* cubic Laves phase SrPd$_2$ (Fd-3m), Ba-on-Sr substitution ($\mathrm{Ba_{Sr}}$), dopant: Ba, 12.5%: PBEsol density of states N(E) averaged over approximately E$_F$ ± 0.4 eV 0.443 states/eV per atom
* TiVGe2 (Pmm2): LDA density of states N(E) averaged over approximately E$_F$ ± 0.4 eV 0.726 states/eV per atom
* O1 S1 Se1 Ti2 (P-6m2): LDA density of states N(E) averaged over approximately E$_F$ ± 0.4 eV 0.650 states/eV per atom
* Re2N (P63/mmc), C substituting for N, 1 in 8: PBE density of states N(E) averaged over approximately E$_F$ ± 0.4 eV 0.358 states/eV per atom
* Ca2CdGe (Fmmm), Hf substituting for Ca (14-fold site), 6.25% Hf: AM05 density of states N(E) averaged over approximately E$_F$ ± 0.4 eV 0.455 states/eV per atom
* Zr2CN (R-3m): optB88-vdW density of states N(E) averaged over approximately E$_F$ ± 0.4 eV 0.254 states/eV per atom
* HfTi$_3$N$_4$ (P4/mmm), neutral Hf-site vacancy ($\mathrm{V_{Hf}}$), supercell of 32 atoms: PBE density of states N(E) averaged over approximately E$_F$ ± 0.4 eV 0.364 states/eV per atom
* Al$_2$CoCu (P4/mmm), Mn-on-Al substitution ($\mathrm{Mn_{Al}}$), dopant: Mn, 25%: PBEsol density of states N(E) averaged over approximately E$_F$ ± 0.4 eV 0.467 states/eV per atom, spin polarisation in the vicinity of the Fermi level 7.69 %, total magnetic moment per cell 4.636 μ_B, largest local magnetic moment (spin contribution) 3.039 μ_B
* GaAlNAs (P3m1), Sb-on-As substitution ($\mathrm{Sb_{As}}$), on 1 of 9 sublattice sites: PBEsol density of states N(E) averaged over approximately E$_F$ ± 0.4 eV 0.177 states/eV per atom
* TiWSi4 (F222): rev-vdW-DF2 density of states N(E) averaged over approximately E$_F$ ± 0.4 eV 0.329 states/eV per atom
* ZrSnS2Se2, sheet: r2SCAN density of states N(E) averaged over approximately E$_F$ ± 0.4 eV 0.114 states/eV per atom
* SiC (C2), Sn substituting for C (site 2 of 3), 1 in 15: PBE (remark: doubtful: the average over energy may be far from the value at the Fermi level itself, and can even change the other way) density of states N(E) averaged over approximately E$_F$ ± 0.4 eV 0.136 states/eV per atom
* CoNiAl$_2$ (P4/mmm): PBE density of states N(E) averaged over approximately E$_F$ ± 0.4 eV 0.556 states/eV per atom
* aluminum (Al), neutral vacancy ($\mathrm{V_{Al}}$), supercell of 36 atoms: r2SCAN density of states N(E) averaged over approximately E$_F$ ± 0.4 eV 0.378 states/eV per atom
* Ti$_2$GaC MAX phase: PBEsol density of states N(E) averaged over approximately E$_F$ ± 0.4 eV 0.378 states/eV per atom
* A15 Ti3Ir (Pm-3n), Hg substituting for Ir, 1 in 8: r2SCAN density of states N(E) averaged over approximately E$_F$ ± 0.4 eV 1.194 states/eV per atom
* NbAl (Cmmm), Zn substituting for Al (site 2 of 2), 8.33% Zn: WC density of states N(E) averaged over approximately E$_F$ ± 0.4 eV 0.541 states/eV per atom
* WC-type molybdenum phosphide: MS2 density of states N(E) averaged over approximately E$_F$ ± 0.4 eV 0.385 states/eV per atom
* NbMoN2 (Imm2), S substituting for N (next to 4 Mo and 2 Nb), 25% S: PBE density of states N(E) averaged over approximately E$_F$ ± 0.4 eV 0.306 states/eV per atom
* Ba3ZrNb2O9 (P-3m1), Bi substituting for Nb, 16.7% Bi: r2SCAN density of states N(E) averaged over approximately E$_F$ ± 0.4 eV 0.189 states/eV per atom
* CsRbAgBiBr$_6$ (P4mm): LDA (remark: doubtful) density of states N(E) averaged over approximately E$_F$ ± 0.4 eV 0.106 states/eV per atom
* C14 ZrMn$_2$: PBEsol density of states N(E) averaged over approximately E$_F$ ± 0.4 eV 1.277 states/eV per atom, spin polarisation in the vicinity of the Fermi level 12.76 %, largest local magnetic moment (spin contribution) 0.870 μ_B
* CaCd$_3$Ge (P4/nmm): revPBE+D3(BJ) density of states N(E) averaged over approximately E$_F$ ± 0.4 eV 0.404 states/eV per atom
* Si$_5$C$_3$Ge$_2$ (Cm), P-on-Si substitution ($\mathrm{P_{Si}}$) (site 5 of 5), on 1 of 15 sublattice sites: r²SCAN+D3(BJ) density of states N(E) averaged over approximately E$_F$ ± 0.4 eV 0.121 states/eV per atom